First-principles data

| compound | symmetry | method | crystallographic density Dx [g/cm^3] |
|---|---|---|---|
| CaAs2F12 | P-4m2 | r2SCAN+rVV10 | 3.33 |